Simulation summary

Q: What does r2SCAN give for Tl5La3 in Cmcm?
A: The formation energy is -0.5 eV atom⁻¹.

Task: estimate the r2SCAN result for Fe2La3Ge2N3 in I4/mmm.
Answer: formation energy -1.0 eV atom⁻¹

Q: What does r2SCAN give for PdSrBaO3 in Imm2?
A: The formation energy is -2.2 eV atom⁻¹.

Q: What does r2SCAN give for Ba3RhN3 in P63/m?
A: The formation energy is -0.6 eV atom⁻¹.

Task: estimate the r²SCAN+rVV10 result for C4H2KN5O6 in P21/c.
Answer: formation energy -0.3 eV atom⁻¹

Task: estimate the r²SCAN+rVV10 result for CsRbPdH2 in R3m.
Answer: formation energy -0.3 eV atom⁻¹

Q: What does r2SCAN give for Ga2Co3Y in P6/mmm?
A: The formation energy is -0.3 eV atom⁻¹.

Q: What does r²SCAN+rVV10 give for C16H14N2O3 in P-1?
A: The formation energy is -0.2 eV atom⁻¹.

Q: What does r2SCAN give for Ba3MgH8 in P63mc?
A: The formation energy is -0.5 eV atom⁻¹.

Q: What does r²SCAN+rVV10 give for CsZnNpSe3 in Cmcm?
A: The formation energy is -1.5 eV atom⁻¹.

Task: estimate the r2SCAN result for Au15AgMg4 in P4/mmm.
Answer: formation energy -0.3 eV atom⁻¹

Task: estimate the r2SCAN result for NbCuAuZn in P4mm.
Answer: formation energy -0.1 eV atom⁻¹

Q: What does r2SCAN give for Ag5Au6Ga in Cmmm?
A: The formation energy is -0.1 eV atom⁻¹.

Q: What does r2SCAN give for Cs2Te2O5 in Pbca?
A: The formation energy is -1.5 eV atom⁻¹.

Q: What does r2SCAN give for Mg9GaSn2 in P4/mmm?
A: The formation energy is -0.1 eV atom⁻¹.

Task: estimate the r2SCAN result for TaNi9Al2 in P4/mmm.
Answer: formation energy -0.4 eV atom⁻¹